Simulation summary

## SrAgP in I41md, no. 109
DFT (r2SCAN) results
electron effective mass: 0.94 m_0

## NaLaSe2 in R-3m, no. 166
r2SCAN+rVV10 results
electron effective mass: 0.61 m_0

## K2CoPt2S4 in C2/m, no. 12
DFT (r2SCAN) results
electron effective mass: 3.10 m_0

## CaNiOTe in P21/m, no. 11
DFT (r2SCAN) results
electron effective mass: 1.20 m_0